crystal  case  theory  remark  result
pristine TiN(100)  bis(cyclopentadienyl)nickel adsorbed on a full inhibitor layer of butanethiol (bound by BuSH → C4H9S* + ½ H2; 5.6 per nm²), less one molecule per cell,, 1.78 nm² surface unit cell  r2SCAN+rVV10  not checked against measurements; the reference layer relaxed to a lower form  adsorption energy for molecular (undissociated) adsorption, negative if favorable -0.49 eV
clean W(110)  reaction [C6H6N]* + MoCp2H2 → H* + [C6H6N]MoH(C5H5)2* (MoCp2H2 = bis(cyclopentadienyl)dihydridomolybdenum) at a full inhibitor layer of aniline (bound by aniline → C6H6N* + ½ H2; 2.7 per nm²), 1.48 nm² supercell, gas pressure 10 Pa  transition-state theory on rev-vdW-DF2//r2SCAN+rVV10  not checked against measurements; from a constrained structure, not a true saddle; the product can fall back, so it assumes a further step that takes 1 s; the true top may be higher; with estimated vibrations  log10 of the net rate per site in s⁻¹ at 150 °C, for this reaction in the absence of competing ones -11.0; log10 of the net rate per site in s⁻¹ at 250 °C, for this reaction in the absence of competing ones -11.0; log10 of the net rate per site in s⁻¹ at 350 °C, for this reaction in the absence of competing ones -11.5
amorphous HfO2 film surface with an areal OH density of 6.7/nm²  reaction O-H* + HfCpCl3 → O-Hf(C5H5)Cl2* + HCl (HfCpCl3 = trichloro(cyclopentadienyl)hafnium) at a full inhibitor layer of aniline (bound by aniline + OH* → C6H6N* + H2O; 4.2 per nm²), 1.19 nm² supercell, gas pressure 10 Pa  transition-state theory on optB88-vdW//r2SCAN+rVV10  not checked against measurements; a higher saddle may lie on the way; from a constrained structure, not a true saddle; one patch of a glass that a learned potential made; the products lie above the transition state; with estimated vibrations  log10 of the net rate per site in s⁻¹ at 150 °C, for this reaction in the absence of competing ones -24.6; log10 of the net rate per site in s⁻¹ at 250 °C, for this reaction in the absence of competing ones -20.4; log10 of the net rate per site in s⁻¹ at 350 °C, for this reaction in the absence of competing ones -17.5
uncovered cubic TaN(100) in a distorted form  reaction pyridine → C5H4N* + H* (by C-H scission, on the surface's metal atoms), 1.54 nm² surface unit cell  r2SCAN+rVV10  this method missed its lab check on barriers; a structure isn't fully relaxed; the ideal slab's distortion is peculiar to this cell  activation energy Ea referenced to the adsorbed state 1.36 eV; transition-state energy relative to the separated reactants -1.19 eV
clean Ru(0001)  reaction Ru(acac)3 → Ru(acac)2* + acac* (Ru(acac)3 = tris(acetylacetonato)ruthenium) at a full inhibitor layer of aniline (bound by aniline → C6H6N* + ½ H2; 1.9 per nm²), less one molecule per cell,, 1.57 nm² surface unit cell  rev-vdW-DF2//r2SCAN+rVV10  not checked against measurements  transition-state energy relative to the separated reactants -1.65 eV; activation energy Ea referenced to the adsorbed state 0.90 eV; ΔETS, inhibited minus uninhibited surface, each at its best site 1.47 eV
amorphous SiO2 film surface with an areal OH density of 4.1/nm²  trihydrido(trimethylamine)aluminium adsorbed on a full inhibitor layer of (dimethylamino)trimethylsilane (bound by SiMe3(NMe2) + H* → SiC3H9* + C2H7N; 2.8 per nm²), less one molecule per cell,, 1.45 nm² surface unit cell  optB88-vdW//r2SCAN+rVV10  not checked against measurements; one patch of a glass that a learned potential made; the slab has a lower form  adsorption energy for molecular (undissociated) adsorption, negative if favorable -0.83 eV
clean Cu(111)  SiH3(NSi2H6) adsorbed on a full inhibitor layer of butanethiol (bound by BuSH → C4H9S* + ½ H2; 6.1 per nm²), less one molecule per cell,, 1.48 nm² surface unit cell  r2SCAN+rVV10  not checked against measurements  adsorption energy for molecular (undissociated) adsorption, negative if favorable -0.47 eV